{"compound": "ScMg2Ag", "space_group": "Fm-3m", "system": "(110) surface", "method": "r²SCAN", "vacuum work function [eV]": 3.81}
{"compound": "tetragonal CeB4 (111) surface", "space_group": "P4/mbm", "method": "r²SCAN+rVV10", "vacuum work function [eV]": 2.82}
{"compound": "Cs3K", "space_group": "P63/mmc", "system": "(20-21) surface", "method": "r²SCAN+rVV10", "vacuum work function [eV]": 2.12}
{"compound": "monoclinic NbSe3 (001) surface", "space_group": "P21/m", "method": "r²SCAN+rVV10", "vacuum work function [eV]": 4.81}